Calculated properties

r2SCAN gives Sr2MnInS5 (Cmc21, orthorhombic) a Mn 3d electron count per atom (filled states) of 5.3, a barycentre of the filled part of the Mn 3d band referenced to the Fermi energy of -3.13 eV, an In 5s electron count per atom (filled states) of 0.9, a barycentre of the filled part of the In 5s band referenced to the Fermi energy of -6.94 eV, an In 5p electron count per atom (filled states) of 1.6 and a S 3p electron count per atom (filled states) of 5.0.
r2SCAN gives Ba5Ge2N6 (C2/c, monoclinic) an elastic stiffness constant C44 of 29.8 GPa, an elastic stiffness constant C55 of 31.8 GPa, an elastic stiffness constant C66 of 25.0 GPa, an elastic stiffness constant C15 of -0.7 GPa, an elastic stiffness constant C25 of -8.9 GPa and an elastic stiffness constant C35 of -13.4 GPa.
r2SCAN predicts that Ca3ZrPd4 (P4/mmm, tetragonal) (remark: metallic, and in good metals electrons carry most of the heat) has a ratio of bulk modulus to shear modulus of 2.57, a longitudinal wave velocity of 4.18 km s⁻¹, a shear wave velocity of 2.12 km s⁻¹, a mean sound speed of 2.37 km s⁻¹, a Debye temperature (Θ_D) of 256 K and a minimum lattice thermal conductivity κ_min of 0.61 W/mK.
r2SCAN gives CaMg14ZnO16 (Pmmm, orthorhombic) a magnitude of e²qQ/h at the Zn site of 17.0 MHz and a maximum zinc nuclear quadrupole resonance (NQR) frequency of 4.98 MHz.